| compound | space group | functional | remark | result |
|---|---|---|---|---|
| Zn<sub>2</sub>HfO<sub>4</sub> | Fd-3m | DFT (r2SCAN) | - | electron effective mass 0.35 m_e |
| Pb5C2Ge2Sn | R3m | DFT (PBEsol) | - | D(E) averaged from about 0.2 eV below to about 0.2 eV above E<sub>F</sub> 0.457 states/eV per atom |
| LaCu<sub>2</sub>Zn<sub>2</sub> | I4/mmm | DFT (PBEsol) | without LO-TO splitting | highest phonon wavenumber at q = 0 (without LO–TO splitting) 203 1/cm |
| Al3BP3As | Pmm2 | optB86b-vdW | - | volume 18.7 Å³ per atom |